Calculated properties

We ran EAM (force field) on orthorhombic intermetallic TaAlCo2Cu2 in Imm2 and found that its shear modulus (Hill average) is 55.16 GPa, its Young's modulus (Hill average) is 146.9 GPa, its highest zone-centre vibration of the computed cell is 394.8 cm⁻¹, its Poisson's ratio (Hill average) is 0.332, its longitudinal speed of sound in a polycrystal is 4.828 km/s and its transverse speed of sound in a polycrystal is 2.422 km/s.